We ran WC on RhCoNiAl3 in Immm and found that its magnetic moment is 0.09 μB/atom.
We ran r²SCAN on the B2 CoTi (110) surface in Pm-3m (4.2 Å thin film) (remark: doubtful) and found that its work function is 4.17 eV.
We ran SevenNet-l3i5 (machine-learned potential) on C2NbSi in P3m1 and found that its bulk modulus is 192 GPa.
We ran LDA on the ordered Hg0.5Zn0.5Se (11-20) surface in R3m (10.4 Å thin film) and found that its ionization potential is 5.50 eV.
When a neutral H interstitial in L12 Cu3Au in Pm-3m (32-atom cell, Cu-rich) is calculated with r²SCAN, the formation energy is 0.34 eV.
We ran GGA-PBE on the α-cristobalite germanium oxide (001) surface in P41212 (5.5 Å thin film) and found that its surface energy is 1.37 J/m2.
We ran GGA-PBE on the orthorhombic copper germanium selenide (100) surface in Imm2 (6.0 Å thin film) and found that its work function is 4.79 eV.
We ran GGA-PBE on a neutral Fe-on-Ge antisite in Cu2FeGeS4 in I-42m (32-atom cell) (remark: not the ground state) and found that its density of states within about 0.4 eV of the Fermi level is 0.490 states/eV per atom, its spin polarisation near the Fermi level is -32.03 %, its net spin moment of the cell is 19.06 μB and its largest spin moment on one atom is 2.993 μB.
We ran LDA on the Ag2Si2Sr (100) surface in I4/mmm (4.3 Å thin film) and found that its work function is 3.90 eV.
We ran SevenNet-0 (machine-learned potential) on a neutral Ta_Sn center (site 1 of 2) in Se8Sn3Ta in P2/m (24-atom host supercell, chemical potentials taken from the elemental phases) (remark: doubtful: it includes the strain energy of another functional's geometry) and found that its formation energy is -1.37 eV.
We ran LDA on the (10-10) surface of wurtzite ZnSe in P63mc (7.0 Å film) and found that its ionization potential is 5.92 eV. In the lab, ZnSe (F-43m) shows an ionisation energy of 6.7 eV (sum of band gap and electron affinity).
We ran GGA-PBEsol on La2S2Se2Sr in Cc and found that its calculated widest gap near the Fermi level is 1.911 eV and its calculated gap between filled and empty levels is 1.911 eV.
When a neutral v_Ru center in IrRu in P4/mmm (periodic cell with 32 atoms) is calculated with GGA-PBE, the mean outward shift of the defect site's first shell of neighbours is -0.011 Å and the largest shift of a host atom is 0.017 Å.
When GeNiPtSi in Pmn21 is calculated with GGA-PBEsol, the formation energy is -0.53 eV/atom.
When the epsilon-Au3In (100) surface (4.7 Å thin film) is calculated with SevenNet-0 (machine-learned potential), the surface energy is 0.43 J/m2.
We ran LDA on a two-dimensional (2D) nanosheet of ordered Hf0.8Zr0.2Se2 in C2/m (1-layer-thick film) and found that its ionization potential is 5.73 eV.